DFT results

Within DFT (r2SCAN), CrB-type VB (space group Cmcm) (wavelength: 633, thickness: 10) is found to have a lowest plasma energy Ep over electric-field directions of 3.49 eV, a second-highest principal plasma energy divided by the highest of 0.99, a reflectance R at λ = 633 nm of 54 %, a negative of the ratio of the real to the imaginary part of the permittivity at 633 nm of 0.00, a L* of 75 and an a* of 5.

Within DFT (r2SCAN), NdB6 (space group Pm-3m) is found to have a lowest plasma energy Ep over electric-field directions of 5.92 eV, a second-highest principal plasma energy divided by the highest of 1, a flat-surface absorptance averaged over the solar spectrum of 41 %, a visible light transmittance of a film 10 nm thick of 84 %, a negative of the ratio of the real to the imaginary part of the permittivity at 633 nm of 0.09 and a reflectance R at λ = 633 nm of 19 %.

T2-V5SiB2 (wavelength: 350, thickness: 10) was studied in DFT-PBEsol, where its lowest plasma energy Ep over electric-field directions equals 2.85 eV, its second-highest principal plasma energy divided by the highest equals 0.94, its reflectance R at λ = 350 nm equals 53 %, its negative of the ratio of the real to the imaginary part of the permittivity at 350 nm equals 0.03, its L* equals 77 and its a* equals 1.

Within DFT (r2SCAN), FeGa2Al6 (space group P-1) (wavelength: 555, thickness: 10) is found to have a lowest plasma energy Ep over electric-field directions of 3.84 eV, a second-highest principal plasma energy divided by the highest of 0.87, a reflectance R at λ = 555 nm of 72 %, a negative of the ratio of the real to the imaginary part of the permittivity at 555 nm of 0.44, a L* of 88 and an a* of 0.00.

Ca4LaTe5 (space group I4/m) was studied in DFT (r2SCAN), where its lowest plasma energy Ep over electric-field directions equals 2.48 eV, its second-highest principal plasma energy divided by the highest equals 0.90, its flat-surface absorptance averaged over the solar spectrum equals 78 %, its visible light transmittance of a film 10 nm thick equals 88 %, its negative of the ratio of the real to the imaginary part of the permittivity at 633 nm equals 0.00 and its reflectance R at λ = 633 nm equals 15 %.

NaCu2Te2 (space group P-3m1) (wavelength: 633, thickness: 10) was studied in DFT (r2SCAN), where its lowest plasma energy Ep over electric-field directions equals 0.84 eV, its second-highest principal plasma energy divided by the highest equals 1, its transparency bandwidth above the lowest plasmon energy equals 0.23 eV, its reflectance R at λ = 633 nm equals 29 %, its negative of the ratio of the real to the imaginary part of the permittivity at 633 nm equals 0.00 and its L* equals 50.

Within DFT-PBEsol, Sc4CSb2 (space group I4/mmm) (wavelength: 633, thickness: 10) is found to have a lowest plasma energy Ep over electric-field directions of 2.71 eV, a second-highest principal plasma energy divided by the highest of 1, a reflectance R at λ = 633 nm of 35 %, a negative of the ratio of the real to the imaginary part of the permittivity at 633 nm of 0.00, a L* of 69 and an a* of -3.

Pt2InGa (space group Pmmn) (wavelength: 920, thickness: 10) was studied in DFT (r2SCAN), where its lowest plasma energy Ep over electric-field directions equals 4.83 eV, its second-highest principal plasma energy divided by the highest equals 0.89, its reflectance R at λ = 920 nm equals 60 %, its negative of the ratio of the real to the imaginary part of the permittivity at 920 nm equals 0.56, its L* equals 77 and its a* equals 0.00.

NbMoSe4 (space group P-6m2) was studied in DFT (r2SCAN), where its lowest plasma energy Ep over electric-field directions equals 0.85 eV, its second-highest principal plasma energy divided by the highest equals 1, its flat-surface absorptance averaged over the solar spectrum equals 64 %, its visible light transmittance of a film 10 nm thick equals 35 %, its negative of the ratio of the real to the imaginary part of the permittivity at 633 nm equals 0.00 and its reflectance R at λ = 633 nm equals 36 %.

Within DFT (r2SCAN), TiNbN2 (space group P4/mmm) is found to have a lowest plasma energy Ep over electric-field directions of 9.13 eV, a second-highest principal plasma energy divided by the highest of 1, a flat-surface absorptance averaged over the solar spectrum of 14 %, a visible light transmittance of a film 10 nm thick of 51 %, a negative of the ratio of the real to the imaginary part of the permittivity at 633 nm of 4.89 and a reflectance R at λ = 633 nm of 91 %.

HfZrTi2Sb2 (space group I4mm) (wavelength: 555, thickness: 200) was studied in DFT-PBEsol, where its lowest plasma energy Ep over electric-field directions equals 2.04 eV, its second-highest principal plasma energy divided by the highest equals 1, its reflectance R at λ = 555 nm equals 52 %, its negative of the ratio of the real to the imaginary part of the permittivity at 555 nm equals 0.00, its L* equals 77.3 and its a* equals -3.

Within DFT-PBEsol, Nd4AsTe3 (space group Cmmm) (wavelength: 800, thickness: 10) is found to have a lowest plasma energy Ep over electric-field directions of 3.23 eV, a second-highest principal plasma energy divided by the highest of 0.94, a reflectance R at λ = 800 nm of 38 %, a negative of the ratio of the real to the imaginary part of the permittivity at 800 nm of 0.18, a L* of 57 and an a* of -2.